Simulation summary

1. Cu (space group Fm-3m), cleavage through a sheet of Ag on Cu sites in the (111) plane, 2.01 Ag per nm² or 1 per 9 primitive cells of the plane, neutral cell, cut between atomic planes 2.06 Å apart: PBEsol on rescaled r²SCAN geometries (remark: not checked against measurements) change in rigid work of separation per Ag atom relative to the pure crystal -0.41 eV, peak cohesive stress in unrelaxed cleavage, approximated by the stress at r2SCAN's peak-stress opening 22.8 GPa, relative shift of the maximum traction from the pure-crystal value, estimated at the opening of maximum traction in r2SCAN -4.1 %
2. Mo (space group Im-3m, no. 229), cleavage along a (100) plane doped with Ag at Mo sites, 2.52 Ag atoms/nm² (1 per 4 primitive surface cells), charge-neutral supercell, cleaved between atomic layers 1.58 Å apart: r²SCAN+rVV10 on r²SCAN geometries (remark: not checked against measurements; r2SCAN probably overstates the clean faces' magnetism) change in rigid work of separation per Ag atom relative to the pure crystal -2.95 eV, peak cohesive stress in unrelaxed cleavage, approximated by the stress at r2SCAN's peak-stress opening 38.6 GPa, relative shift of the maximum traction from the pure-crystal value, estimated at the opening of maximum traction in r2SCAN -13.6 %